Computed values

ωB97M-V/SMD//B3LYP-D4 run on first transition state in the aqueous cleavage of the Si-C bond of Si(OSiH3)(OH)2-CH3 (a cluster model of a low-k organosilicate) by OH⁻, 3 further explicit waters, etchant at 1 mol/L, associative path; at this point: Si-O forms and H transfer finished: Si-C WBO (bond to leaving group) = 0.78, net atomic charge of the silicon centre from intrinsic atomic orbitals = 1.79 e, IAO charge on the leaving C = -0.93 e, Wiberg bond order of the Si–O bond being formed = 0.21
ωB97M-V/SMD//B3LYP-D4 with no outer waters run on the aqueous half-reaction [RuOF3(OH)(H2O)] + 2 H⁺ + 2 e⁻ ⇌ [RuF3(OH)(H2O)2] (remark: this method missed its lab check; the method's mean absolute error on like measurements is 0.49 V) finished: standard half-cell reduction potential versus SHE = 1.79 V
r²SCAN+rVV10 run on shorted metal-ferroelectric-metal structure of Pca2_1 Hf₀.₅Zr₀.₅O₂(001) with Re(0001) as top and bottom electrodes, 8 cation planes thick, ordered alloy, hcp Re strained to fit the film, abrupt single-domain model, polarization counted from cubic fluorite, at the interface that the polarization points toward (remark: not checked against measurements; the electrode is strained by up to 5.5%) finished: d(outermost film cations–first electrode plane) = 2.57 Å, rumpling of the electrode's first atomic plane = 0.08 Å, Bader charge summed over the near half of the electrode, per interface area = -1.10 e/nm², avg. Bader charge, outermost film O = -1.24 e, largest outward offset of the film's O from its terminal cation layer = 0.40 Å
ωB97M-V//ωB97X-D3(BJ) run on the gas-phase dissociation SiF(NHMe)⁺ → SiF + NHMe⁺ (rearranged) (remark: not checked against measurements) finished: reaction energy for dissociation at 0 K = 1.27 eV
rev-vdW-DF2 run on SiF₃ adsorbed on Si-terminated PtSi(011) (axes b < a < c) finished: shortest silicon-silicon bond from adsorbate to surface = 2.33 Å, d(F–Si) in the adsorbate = 1.59 Å
transition-state theory on ωB97M-V//PBE0-D3(BJ) run on gas-phase reaction SiH(NMe2)3 + NH3 → SiH(NH2)(NMe2)2 + HNMe2 (remark: not checked against measurements; the barrier from the reactants' complex may be much higher) finished: log10 of the pseudo-first-order rate constant in s⁻¹ at 100 Pa of co-reactant and 200 °C = -11.0, log10 of the pseudo-first-order rate constant in s⁻¹ at 100 Pa of co-reactant and 300 °C = -8.8, log10 of the pseudo-first-order rate constant in s⁻¹ at 100 Pa of co-reactant and 400 °C = -7.3
LAK on r²SCAN geometries run on InGaZnO₄ (amorphous), O atom (bonded to 2 In, 1 Ga and 1 Zn; 3.80 Å from the defect) at interstitial H (charge -1; as H on metal; nearest metals Zn at 1.7 Å, Zn at 1.8 Å, In at 2.2 Å, Zn at 2.5 Å and In at 3.2 Å) (remark: such values missed their lab check; a learned potential made the glass; usually not the lowest form at this charge) finished: ¹⁷O NMR quadrupolar coupling parameter C_Q = -1.44 MHz
RPBE run on pseudomorphic Al on Rh(111) (remark: the same calculation in r2SCAN+rVV10 missed its lab check on wetting) finished: wetting energy per atom for monolayer 1 (relative to unstrained bulk metal, negative if wetting is favorable) = -0.91 eV, film growth energy per atom for monolayer 2, referenced to the relaxed bulk metal = -0.16 eV, film growth energy per atom for monolayer 3, referenced to the relaxed bulk metal = 0.12 eV, formation energy of the first monolayer per unit area, from the bulk metal and the bare substrate = -2.26 J m-2, monolayer binding energy per adatom, relative to atoms in vacuum, for the first ML (> 0 if bound) = 4.07 eV, energy cost per atom of placing the first monolayer in the second layer, with the substrate's top layer above it = -0.80 eV